rVV10 run on C18Br6 in Fdd2, at 4.5 GPa finished: minimum optical phonon frequency ω_min at the Γ point (imaginary modes negative) = 23.39 cm⁻¹
WC run on cubic Al1 Cu1 Ir1 Zr1 in P-43m finished: density of states N(E) averaged over approximately EF ± 0.4 eV = 0.580 states/eV per atom